First-principles data

[PBEsol] Co7P4 (space group P-6m2): length of lattice vector a = 6.501 Å, unit-cell parameter c = 3.173 Å
[PET-OMat-S (machine-learned potential)] MgHf5Ir6 (space group Immm): lowest ω_opt(Γ) (< 0 if imaginary) = 47.78 cm^-1
[AM05] Ti-Al compound Ti₇Al (space group Fm-3m, no. 225), neutral titanium-site vacancy (next to 2 Al and 10 Ti), supercell of 32 atoms: density of states N(E) averaged over approximately EF ± 0.4 eV = 1.514 states/eV per atom
[r2SCAN] barium gallium germanide BaGa₂Ge₂ (space group I4/mmm, no. 139), (100) surface, 4.5 Å thick layer: theoretical band gap = 0.00 eV
[MACE-MPA-0 (machine-learned potential)] Mn-Fe-Co compound Mn₃Fe₂Co₂ (space group R-3m, no. 166), (0001) surface, 13.9 Å thick layer: specific surface energy = 1.65 J/m2
[HSE06] cadmium tin selenide Cd₃SnSe₄ (space group I-42m, no. 121), thallium substitutional on tin, site fraction 1/4: theoretical largest gap near EF = 1.076 eV, theoretical energy gap between occupied and unoccupied states = 0.000 eV
[r2SCAN] V-Mo-Cr compound V₈Mo₄Cr (space group C2/m, no. 12), (110) surface, 7.6 Å thick layer: work function = 3.90 eV
[HLE16] strontium copper nickel fluoride SrCuNiF₆ (space group C2, no. 5), (100) surface, 5.4 Å thick layer: total magnetic moment per atom = 0.33 μ_B/atom
[PBEsol] CrB-type ScSi, beryllium substitutional on silicon, 3.12% Be-doped: density of states N(E) averaged over approximately EF ± 0.4 eV = 0.540 states/eV per atom
[PBEsol] Ge₃N₄O₃Y₂ (100) surface (space group P-42₁m, no. 113), 7.8 Å thick layer: CBM depth below vacuum = 3.89 eV
[HSE06] barium gallium oxide Ba₄GaO (space group Pmn2₁, no. 31), (100) surface, 10.6 Å thick layer: theoretical band gap = 0.00 eV
[r2SCAN+SOC] La-Pt-Zn compound LaPt₄Zn (space group F-43m, no. 216), neutral lanthanum-site vacancy, supercell of 24 atoms: density of states N(E) averaged over approximately EF ± 0.4 eV = 0.611 states/eV per atom
[PBEsol] Ca-Pt-In compound Ca₂Pt₂In (space group C2/c, no. 15), (010) surface, 11.3 Å thick layer: work function = 3.42 eV
[HSE06] As₂SSc₃ (10-10) surface (space group P-3m1, no. 164), 9.8 Å thick layer (remark: doubtful: it includes the strain energy of another functional's geometry): specific surface energy = 1.94 J/m2
[BEEF-vdW] Mg5Ag4Cu (space group P4/mmm), neutral Mg vacancy (site 1 of 3), 40-atom cell, from the pure elements (remark: doubtful: it includes the strain energy of another functional's geometry): E_f = 1.11 eV
[PBEsol] lanthanum bismuth oxide LaBiO₄ (space group C2/c, no. 15), (001) surface, 10.3 Å thick layer: specific surface energy = 0.96 J/m2